DFT results

DFT-LDA gives Sb₂Se₂Te [R3̄m] (+2% [112̄0] uniaxial strain) an E_strained − E_unstrained of 1.962 meV/atom and a longitudinal stress in uniaxial tension (+) or compression (−) of 1.171 GPa.
PET-OMat-S (machine-learned potential) predicts that γ′-AlCo₃ ((001) plane strained biaxially by +3%) has an E_strained − E_unstrained of 0.221 meV/atom and a mean in-plane stress (negative in compression) of -1.636 GPa.
r2SCAN meta-GGA predicts that InScZnO₄ [R3m] ((0001) plane strained biaxially by +2%) has an E_strained − E_unstrained of 9.557 meV/atom and a mean in-plane stress (negative in compression) of 5.988 GPa.
WC gives HfTiGe₂O₈ [I4̄] ((001) plane strained biaxially by +0.8%) an E_strained − E_unstrained of 1.896 meV/atom and a mean in-plane stress (negative in compression) of 3.905 GPa.
DFT (PBEsol) predicts that orthorhombic vanadia [Pmmn] (+0.75% [010]/[001] shear strain) has an E_strained − E_unstrained of 0.076 meV/atom and a tangential stress of 0.241 GPa.
MACE-MPA-0 (machine-learned potential) predicts that Fe4AlSi3 [P4/mmm] (-2.4% biaxial strain in the (100) plane, other dimensions held) has an E_strained − E_unstrained of 29.07 meV/atom and a mean in-plane stress (negative in compression) of -20.18 GPa.
PET-OMat-S (machine-learned potential) predicts that Hf₂FeCo₆ [C2/m] ((010) plane strained biaxially by +2%) has an E_strained − E_unstrained of 7.737 meV/atom and a mean in-plane stress (negative in compression) of 4.723 GPa.
r2SCAN meta-GGA gives TiTa₂Ge₆ [C222] (+2.4% axial strain along [001] at fixed cross-section) (remark: doubtful) an E_strained − E_unstrained of 9.977 meV/atom.